{"compound": "polar orthorhombic hafnia", "space_group": "Pca2_1", "system": "Ti-on-Hf substitution (TiHf), charge +1, spin 1/2, about C1 symmetry, nucleus: Hf with 7 O at 2.03 to 2.26 Å, 2.26 Å from the atom with the most spin", "method": "r2SCAN on HSE06 geometries", "remark": "a lower, rearranged state exists; the electron may be partly the host's own", "∫(ρ↑ − ρ↓) dV over the atom's Voronoi cell [electrons]": -0.005}
{"compound": "4H-silicon carbide", "space_group": "P6_3mc", "system": "complex of a native C interstitial and a vanadium-on-Si substitution, 4H polytype, charge +1, spin 1, on the quasi-cubic site of Si, about C3v symmetry, nucleus: V with 5 C at 1.75 to 2.24 Å and 3 Si at 2.58 Å, part of the defect and with the most spin", "method": "PBEsol on HSE06 geometries", "remark": "the ground state is unsure", "∫(ρ↑ − ρ↓) dV over the atom's Voronoi cell [electrons]": 0.771}
{"compound": "silicon-I", "system": "Sb-Au pair (SbSi–AuSi), charge +1, spin 1/2, about Cs symmetry, nucleus: Si with 4 Si at 2.34 to 2.36 Å, 3.75 Å from the atom with the most spin", "method": "r2SCAN on HSE06 geometries", "remark": "the ground state is unsure", "∫(ρ↑ − ρ↓) dV over the atom's Voronoi cell [electrons]": 0.028}